DFT results

Within PBEsol, HfTiNbAu (space group P4mm) is found to have a mean density of states in a window of roughly ±0.2 eV centred on EF of 1.005 states/eV per atom, an average electron speed at the Fermi level of 3.627 10⁵ m/s, a Voigt–Reuss–Hill shear modulus of 48.72 GPa, a Young's modulus E in the Hill approximation of 132.0 GPa, a c11 of 190.2 GPa and a c12 of 142.1 GPa. orthorhombic GaBaSi (space group Pmmm) was studied in optB88-vdW, where its mean density of states in a window of roughly ±0.2 eV centred on EF equals 0.496 states/eV per atom. Within v2-sregTM, cubic ordered VW₀.₅Mo₀.₅ (space group Fm3̄m) is found to have a mean density of states in a window of roughly ±0.2 eV centred on EF of 0.788 states/eV per atom and an average electron speed at the Fermi level of 5.785 10⁵ m/s. cubic CuAuBa₂ (space group Fm3̄m) (at the lattice parameters of Ca₂AuCu) was studied in LDA (VWN), where its mean density of states in a window of roughly ±0.2 eV centred on EF equals 0.771 states/eV per atom and its average electron speed at the Fermi level equals 5.175 10⁵ m/s. Within PBEsol, tetragonal Co₄FeGe₃ (space group P4/mmm) is found to have a mean density of states in a window of roughly ±0.2 eV centred on EF of 0.858 states/eV per atom, a spin polarisation in the vicinity of the Fermi level of -47.22 % and a largest single-site spin moment (m_max) of 2.824 Bohr magnetons. TaV3Zn2C2 (space group P3m1) was studied in r2SCAN, where its mean density of states in a window of roughly ±0.2 eV centred on EF equals 0.471 states/eV per atom. Within HSE06, hexagonal Hf₂MgC (space group P6₃/mmc) is found to have a mean density of states in a window of roughly ±0.2 eV centred on EF of 0.445 states/eV per atom. Within OFR2, cubic Zn₂Si (space group Fm3̄m) (biaxial ε∥ = +1%, (001) plane) is found to have a mean density of states in a window of roughly ±0.2 eV centred on EF of 0.209 states/eV per atom, an average electron speed at the Fermi level of 9.935 10⁵ m/s, a ΔE vs. the undeformed cell of 1.011 meV atom⁻¹ and a mean biaxial stress (tension positive) of 0.967 GPa. Within OFR2, orthorhombic ZnPt₂Y₂ (space group Immm) is found to have a mean density of states in a window of roughly ±0.2 eV centred on EF of 0.666 states/eV per atom. hexagonal AlTaMoC (space group P6̄m2) was studied in SCAN+rVV10, where its mean density of states in a window of roughly ±0.2 eV centred on EF equals 0.404 states/eV per atom. Within HSEsol, tetragonal ZnAgCaSi₂ (space group I4̄m2) (under biaxial strain of +3% in the (001) plane, other dimensions fixed) is found to have a mean density of states in a window of roughly ±0.2 eV centred on EF of 0.162 states/eV per atom, a ΔE vs. the undeformed cell of 17.78 meV atom⁻¹ and a mean biaxial stress (tension positive) of 4.851 GPa. Within HSE06, cubic ordered HfGa₀.₅Al₀.₅ (space group Fm3̄m) is found to have a mean density of states in a window of roughly ±0.2 eV centred on EF of 0.932 states/eV per atom and an average electron speed at the Fermi level of 4.514 10⁵ m/s. Within vdW-DF-cx, trigonal MoTiSSe₃ (space group P3m1) (under biaxial strain of +1.6% in the (0001) plane, other dimensions fixed) is found to have a mean density of states in a window of roughly ±0.2 eV centred on EF of 0.381 states/eV per atom. Within HSE06, CrAg3S4 (space group P-43m) (on the lattice of CrAg3Se4) is found to have a mean density of states in a window of roughly ±0.2 eV centred on EF of 0.557 states/eV per atom, a spin polarisation in the vicinity of the Fermi level of 8.38 % and a largest single-site spin moment (m_max) of 2.138 Bohr magnetons. Co7Ag (space group Fm-3m) (on the lattice of Co7Cu) was studied in LDA, where its mean density of states in a window of roughly ±0.2 eV centred on EF equals 1.216 states/eV per atom, its spin polarisation in the vicinity of the Fermi level equals -54.21 % and its largest single-site spin moment (m_max) equals 1.487 Bohr magnetons. Within TASK, MoSe3 (space group Imma) is found to have a mean density of states in a window of roughly ±0.2 eV centred on EF of 0.599 states/eV per atom. Within HSE06, hexagonal AlAgZr (space group P6̄m2) (+1.5% strain along [0001], no Poisson relaxation) is found to have a mean density of states in a window of roughly ±0.2 eV centred on EF of 0.448 states/eV per atom, an average electron speed at the Fermi level of 5.073 10⁵ m/s, a ΔE vs. the undeformed cell of 2.164 meV atom⁻¹ and an applied uniaxial stress (σ > 0 for tension) of 2.135 GPa. Within HSE12, trigonal Zn₂Co₂Ge (space group P3̄m1) is found to have a mean density of states in a window of roughly ±0.2 eV centred on EF of 0.328 states/eV per atom. Within HSE12s, cubic InCo₂Ta (space group Fm3̄m) (at the lattice parameters of TaRu₂In) is found to have a mean density of states in a window of roughly ±0.2 eV centred on EF of 0.371 states/eV per atom, a spin polarisation in the vicinity of the Fermi level of -26.54 % and a largest single-site spin moment (m_max) of 1.901 Bohr magnetons. η-Sn₄Au (space group Ccce) ([100] axis strained uniaxially by -0.8%) was studied in r2SCAN+SOC, where its mean density of states in a window of roughly ±0.2 eV centred on EF equals 0.407 states/eV per atom, its ΔE vs. the undeformed cell equals 0.271 meV atom⁻¹ and its applied uniaxial stress (σ > 0 for tension) equals -0.566 GPa. orthorhombic Ru₃CN₂ (space group Amm2) was studied in LDA, where its mean density of states in a window of roughly ±0.2 eV centred on EF equals 0.643 states/eV per atom. Within HSE06, hexagonal PbMn₃ (space group P6₃/mmc) is found to have a mean density of states in a window of roughly ±0.2 eV centred on EF of 0.461 states/eV per atom, a spin polarisation in the vicinity of the Fermi level of -48.47 %, a Voigt–Reuss–Hill shear modulus of 30.35 GPa, a Young's modulus E in the Hill approximation of 76.24 GPa, a c11 of 85.17 GPa and a c12 of 42.85 GPa. Within r2SCAN, tetragonal Al₂Cu₂Pd₂TiNb (space group P4̄m2) is found to have a mean density of states in a window of roughly ±0.2 eV centred on EF of 0.291 states/eV per atom. tetragonal InSc₂LaN₄ (space group P4/mmm) (at the lattice parameters of YSc₂InN₄) was studied in LDA (VWN), where its mean density of states in a window of roughly ±0.2 eV centred on EF equals 0.234 states/eV per atom.